[DFT-PBE] MgCl2 in I-42d: bulk modulus = 4 GPa
[DFT-r2SCAN] ScTaC2 in R-3m: lowest optical phonon at the zone centre (negative if imaginary) = 175.0 cm⁻¹
[DFT-r2SCAN] AlInO3 in R3c (remark: doubtful: it includes the strain energy of another functional's geometry): formation energy = -2.56 eV/atom
[DFT (LDA)] WMoTe4 in Pm, +3% biaxial strain in the (001) plane: density of states within about 0.4 eV of the Fermi level = 0.375 states/eV per atom
[DFT-PBEsol] alpha-B2O3 in P3121 (remark: without LO-TO splitting): highest zone-center phonon frequency = 1452 cm-1
[PW91] Ga3As2Sb in P3m1, in the unit cell of In3As2Sb (remark: doubtful): density of states within about 0.2 eV of the Fermi level = 0.061 states/eV per atom
[HSE06@PBE] cubic antiperovskite Ca3NP: computed band gap = 1.93 eV
[DFT-PBEsol] NiTi3Si4 in Pm, P = 2.5 GPa: lattice constant a = 4.930 Å, lattice constant b = 3.887 Å, lattice constant c = 5.797 Å, density = 4.841 g/cm³, mean distance to the nearest neighbour = 2.422 Å, shortest distance from Si to its first shell of neighbours = 2.274 Å